Calculated properties

r2SCAN meta-GGA run on m-HfO2, yttrium-on-hafnium substitution next to a fluorine-on-oxygen substitution finished: binding energy of the complex for F_O⁺ + Y_Hf⁻ -> (F_O–Y_Hf)⁰ (positive if bound) = 0.50 eV